Calculated properties

Formula	Space group	Method	Remark	Bulk/shear modulus ratio	Longitudinal sound velocity [km s⁻¹]	S-wave velocity V$_{S}$ [km s⁻¹]	Average speed of sound [km s⁻¹]	Debye characteristic temperature [K]	Minimum lattice thermal conductivity [W/m·K]
Pd$_{9}$TeY$_{2}$	P4/mmm	DFT (r2SCAN)	metallic, and in good metals electrons carry most of the heat	2.74	4.50	2.23	2.50	290	0.75
Ag2NiMnO4	P2/m	r2SCAN+U	-	3.46	5.53	2.53	2.85	372	1.1
Gd$_{5}$O$_{12}$Y$_{3}$	I2$_{1}$2$_{1}$2$_{1}$	DFT (r2SCAN)	-	2.35	5.80	3.02	3.38	404	1.1
Au$_{6}$InMn	C2/m	DFT (r2SCAN)	metallic, and in good metals electrons carry most of the heat	6.06	3.16	1.16	1.32	151	0.45